Simulation summary

PbCdSe2 in #26
functional: DFT-r2SCAN
density: 5.996 g/cm3
average distance from each atom to its closest neighbor: 2.703 Å
lattice constant a: 4.340 Å
lattice parameter b: 9.214 Å
cell parameter along the c axis: 6.616 Å
average nearest-neighbor distance at the 4-coordinate Pb site: 3.003 Å

Pb2SnSTeSe in #5
functional: DFT-r2SCAN
density: 7.141 g/cm3
average distance from each atom to its closest neighbor: 2.964 Å
mean bond length at the Se site for 6-fold coordination: 3.119 Å
mean bond length at the Te site for 6-fold coordination: 3.195 Å

CGe2 in #141
functional: DFT-r2SCAN
density: 5.724 g/cm3
average distance from each atom to its closest neighbor: 2.053 Å
lattice constant a: 3.480 Å
cell parameter along the c axis: 15.07 Å
average nearest-neighbor distance at the 4-coordinate C site: 2.053 Å

Pb3ZnSTe3 in #160
functional: DFT-HSE06
remark: doubtful: the cell may not be fully relaxed
density: 7.731 g/cm3
average distance from each atom to its closest neighbor: 3.021 Å
lattice constant a: 4.364 Å
cell parameter along the c axis: 43.05 Å
average nearest-neighbor distance at the 6-coordinate Zn site: 2.941 Å

Zr6PtBiSb in P-6
functional: DFT-r2SCAN
density: 8.837 g/cm3
average distance from each atom to its closest neighbor: 2.876 Å
lattice constant a: 7.902 Å
cell parameter along the c axis: 3.729 Å
mean bond length at the Sb site for 9-fold coordination: 3.008 Å
mean bond length at the Bi site for 9-fold coordination: 3.070 Å

W5TiAl2 in #115
functional: DFT-r2SCAN
density: 13.75 g/cm3
average distance from each atom to its closest neighbor: 2.554 Å
lattice constant a: 5.005 Å
cell parameter along the c axis: 4.921 Å
average nearest-neighbor distance at the 14-coordinate Ti site: 2.896 Å

Mg3Zn2S5 in #160
functional: DFT-r2SCAN
density: 2.825 g/cm3
average distance from each atom to its closest neighbor: 2.383 Å
lattice constant a: 3.920 Å
cell parameter along the c axis: 48.22 Å
average nearest-neighbor distance at the 4-coordinate Mg site: 2.429 Å

PbCd3S4 in #121
functional: DFT-r2SCAN
density: 5.046 g/cm3
average distance from each atom to its closest neighbor: 2.586 Å
lattice constant a: 6.077 Å
cell parameter along the c axis: 11.99 Å
mean bond length at the S site for 4-fold coordination: 2.625 Å